[HSE] 3C-SiC (space group F-43m), Te on C's site, charge +1, 1 unpaired electron: on-site force constant of Te (in any direction) = 25.6 eV/Å²